First-principles data

Compound  Space group  System  Theory  Remark  Result
rhombohedral Ti-Ru-Pt-Al compound Ti<sub>2</sub>Ru<sub>4</sub>PtAl<sub>3</sub> (11-20)  R3m  d<sub>slab</sub> = 8.5 Å  r²SCAN  -  E<sub>surf</sub> 2.57 J m⁻²
SnGeSi2O8  P2  neutral Si vacancy (site 2 of 2), 24-atom cell  LDA  -  total magnetic moment per cell 4 μ_B; highest spin moment of any atom 0.378 μ_B
Y4Ga2N  -  (001) film, about 15 Å thick (on the ordered crystal's own axes)  PBEsol+SOC  -  work function 2.86 eV
TiRh5Ga4  P4/mmm  (110) surface, 8.3 Å film  HISS  doubtful: it includes the strain energy of another functional's geometry  E<sub>surf</sub> 1.79 J m⁻²
LaAlGe  P63/mmc  In substituting for Al, 1 in 12  r²SCAN  -  energy of substitution 0.33 eV
ScGa2AlN4  Cmmm  Fe substituting for Ga, 1 in 8  HSE  -  calculated largest energy gap near the Fermi level 1.854 eV; calculated E<sub>LUMO</sub> − E<sub>HOMO</sub> 1.854 eV; total magnetic moment per cell 5 μ_B; highest spin moment of any atom 4.020 μ_B
orthorhombic Zr<sub>3</sub>ZnN (zirconium zinc nitride)  Cmcm  (110) slab, d<sub>slab</sub> = 6.4 Å  r2SCAN+rVV10  -  work function 3.35 eV
cubic Ag-Sn compound Ag<sub>7</sub>Sn  Fm-3m  Ge dopant on a Sn site, 1 out of 4  GGA-PBEsol  doubtful  N(E) within ~0.4 eV of E<sub>F</sub> 0.297 states/eV per atom
Mn-Sn compound Mn<sub>3</sub>Sn  -  film, in (10-10) orientation,, around 9 angstroms thick, outermost tin swapped out for germanium  HSE  -  N(E) within ~0.2 eV of E<sub>F</sub> 0.343 states/eV per atom; DOS spin polarization near E<sub>F</sub> -26.96 %; highest spin moment of any atom 3.837 μ_B
Hf3ZrS6Se2  Pm  neutral Hf vacancy (site 3 of 3), 24-atom cell, from the pure elements  r2SCAN+SOC  doubtful: it includes the strain energy of another functional's geometry  formation energy 7.17 eV
Ba5ZnIn2  -  (010) film, about 7 Å thick (on the ordered crystal's own axes), with Ca for the outermost Ba  HSE  -  calculated E<sub>gap</sub> 0.00 eV
tetragonal ordered Li<sub>2</sub>S<sub>0.5</sub>Se<sub>0.5</sub>  P4/mmm  Cl dopant on a S site, 1 out of 4  LDA  doubtful: it includes the strain energy of another functional's geometry  energy of substitution 1.28 eV
orthorhombic LiZnCl<sub>3</sub> (lithium zinc chloride)  Cmc2<sub>1</sub>  two-dimensional crystal, number of layers: 3  vdW-DF3-opt2  -  calculated E<sub>gap</sub> 4.30 eV
orthorhombic gadolinium fluoride (010)  -  d<sub>slab</sub> = 3.5 Å  GGA-PBEsol  -  highest spin moment of any atom 6.860 μ_B
Cd2GeSiP4  I-4  Sn substituting for P, 1 in 20  SOGGA  doubtful: the moment doesn't fit the electron count, so bands are partly filled on this k-mesh  total magnetic moment per cell 0.749 μ_B; highest spin moment of any atom 0.162 μ_B
trigonal LaPt<sub>3</sub>PdB (lanthanum platinum palladium boride)  P-31m  neutral antisite Pt on the B sublattice, 36 atoms per supercell  MS0  -  N(E) within ~0.4 eV of E<sub>F</sub> 0.411 states/eV per atom
orthorhombic Au-Cu-Mg-Zn compound Au<sub>2</sub>Cu<sub>4</sub>MgZn  C222  -  r2SCAN+SOC  doubtful: it includes the strain energy of another functional's geometry  mixing energy relative to AuCu<sub>2</sub>Zn and AuCu<sub>2</sub>Mg in the I-4m2 structure 5.468 meV/atom
monoclinic PbBa<sub>4</sub>At<sub>4</sub> (001)  C2/m  d<sub>slab</sub> = 10.6 Å  N12-SX  -  conduction band minimum below the vacuum level 2.34 eV
tetragonal Zr<sub>5</sub>TaGe<sub>4</sub> (zirconium tantalum germanide)  P4/m  neutral Zr vacancy (4-fold site), 30 atoms per supercell  mTASK  -  N(E) within ~0.4 eV of E<sub>F</sub> 0.484 states/eV per atom
tetragonal La<sub>5</sub>GaSe<sub>4</sub> (lanthanum gallium selenide)  I4/m  (100) slab, d<sub>slab</sub> = 14.4 Å  HISS  -  work function 2.43 eV
Sc2Sb2Se3S3  Pm  -  LDA  doubtful: it includes the strain energy of another functional's geometry  formation energy per atom -1.06 eV per atom
tetragonal Ti-Ta-Ru compound Ti<sub>4</sub>TaRu<sub>5</sub> (110)  P4/mmm  d<sub>slab</sub> = 4.3 Å  MACE-MPA-0 (machine-learned potential)  -  E<sub>surf</sub> 2.20 J m⁻²
Ta2Ge  I4/mcm  Sn substituting for Ge, 25% Sn  OFR2  -  N(E) within ~0.4 eV of E<sub>F</sub> 0.611 states/eV per atom
cubic Pt-Zn-In compound PtZnIn (110)  F-43m  d<sub>slab</sub> = 6.5 Å  HSE12s+SOC  -  N(E) within ~0.2 eV of E<sub>F</sub> 0.418 states/eV per atom
Rb2NaRhF6  Fm-3m  (110) surface, 12.0 Å film  HSE  -  calculated E<sub>g</sub> (direct) 3.987 eV
rock-salt HfN  Fm-3m  Cd substituting for Hf, 12.5% Cd  WC  -  N(E) within ~0.4 eV of E<sub>F</sub> 0.284 states/eV per atom
orthorhombic Ag-Au-Cu compound Ag<sub>4</sub>Au<sub>2</sub>Cu  Immm  -  HSE  doubtful: the cell and its end members may not have kept one structure  mixing energy relative to Ag<sub>6</sub>Cu and Au<sub>6</sub>Cu in the Immm structure -28.98 meV/atom
tetragonal Ta-Co-Ni compound TaCoNi<sub>2</sub>  I-4m2  -  SevenNet-l3i5 (machine-learned potential)  -  Hill-averaged shear modulus G<sub>H</sub> 54.60 GPa; VRH-averaged elastic modulus E 150.7 GPa; elastic stiffness c11 246.3 GPa; elastic stiffness c12 195.3 GPa; elastic stiffness c13 182.8 GPa; elastic stiffness c33 262.0 GPa
Ba2OsHO6  Cm  Rb substituting for Ba, 1 in 10  HSE  not the ground state; doubtful  calculated largest energy gap near the Fermi level 1.158 eV
monoclinic Cs-Ag-Au-Bi compound Cs<sub>4</sub>AgAuBi<sub>2</sub>  C2/m  -  PET-OMAD-S (machine-learned potential)  -  mean atomic volume 41.8 Å³/atom
orthorhombic Ba<sub>3</sub>Al<sub>2</sub>Ge<sub>2</sub> (barium aluminum germanide)  Immm  -  SevenNet-0 (machine-learned potential)  -  bulk modulus 29 GPa
monoclinic Ti-Pt-Cu-Al compound TiPt<sub>2</sub>CuAl<sub>2</sub>  P2/m  neutral Al vacancy (next to 2 Al, 2 Cu, 4 Pt and 2 Ti), 36 atoms per supercell  GGA-PBEsol  -  N(E) within ~0.4 eV of E<sub>F</sub> 0.515 states/eV per atom